Calculated properties

Calculations on HgGe$_2$SnSe$_4$ (space group #65) with DFT (PBEsol) yield a V/N of 23.1 Å³ per atom.
With DFT (PBEsol), we obtain for CrGa (space group P4/nmm) a stiffness matrix element C13 of 139.6 GPa, a stiffness matrix element C33 of 187.3 GPa, a stiffness matrix element C44 of 117.6 GPa, a ν$_{VRH}$ of 0.291, an aggregate compressional wave velocity V$_P$ of 5.944 km/s and a polycrystalline shear wave velocity of 3.229 km/s.
Calculations on LaRuPbSi (space group #11) with optB88-vdW yield a density of electronic states g(E) within roughly 0.2 eV on either side of the Fermi level of 0.410 states/eV per atom.
Calculations on TiPSe (space group #71) with PET-OMat-S (machine-learned potential) (remark: without LO-TO splitting) yield an ω$_{max}$(Γ) of 342 cm-1.
With HSE06 hybrid DFT, we obtain for beta-Cr2N (space group P-31m) a density of electronic states g(E) within roughly 0.2 eV on either side of the Fermi level of 0.551 states/eV per atom, a Voigt–Reuss–Hill shear modulus of 156.2 GPa, a Hill-averaged Young's modulus of 405.0 GPa, a stiffness matrix element C11 of 540.6 GPa, a stiffness matrix element C12 of 166.9 GPa and a stiffness matrix element C13 of 284.3 GPa. As measured, it has a Young's modulus of 313.8 GPa (hexagonal).
Calculations on MgIn$_5$O$_8$ (space group #216) with r2SCAN meta-GGA yield a heat of formation of -1.92 eV per atom.
Calculations on PbSnZn$_2$Te$_4$ (space group #12) with MACE-MPA-0 (machine-learned potential) (remark: doubtful: it relaxed to a cell whose proportions differ from the given one's by over 8%) yield a softest optical mode frequency at q = 0 (negative if unstable) of -26.99 cm-1.
With DFT-LDA, we obtain for C5N4 (space group R3c) a heat of formation of 0.73 eV per atom.
With HSE06 hybrid DFT, we obtain for RbAgC$_2$ (space group #131) a V/N of 28.4 Å³ per atom.
With SevenNet-0 (machine-learned potential), we obtain for VNiSb (space group #194) a B$_0$ of 126 GPa.
Calculations on MnPtCoAl (space group F-43m) with DFT-LDA yield a heat of formation of -0.43 eV per atom.
Calculations on Fe$_2$Pt$_3$Co$_7$ (space group #12) with PBEsol+DMFT yield a maximum long-time d-shell magnetic moment in the paramagnetic phase of 2.536 μB and a maximum short-time (τ = 0) d-shell moment of 2.789 μB.
With r2SCAN meta-GGA, we obtain for Pb$_3$ZnS$_4$ (space group #123) a crystal density of 6.845 g/cm3, an average nearest-neighbor distance ⟨d$_{NN}$⟩ of 2.637 Å, a cell parameter a of 4.147 Å, a c-axis length of 11.50 Å and a mean distance d$_{avg}$ of the 6 nearest atoms from the Zn site of 2.757 Å.
With PBE0, we obtain for alpha-MnMoO4-type CrVO4 (space group C2/m) (at 4.5 GPa) a calculated band gap of 3.93 eV. When CrVO4 (phase II) at ambient pressure is measured, the band gap is 2.6 eV.
With GLLB-SC, we obtain for MgHgCdSe3 (space group P3m1) (on the lattice of MgHgCdS3) a m$_e$* of 0.11 m₀.
With r2SCAN meta-GGA, we obtain for La3AuN3 (space group P4/mmm, No. 123) a V/N of 18.5 Å³ per atom.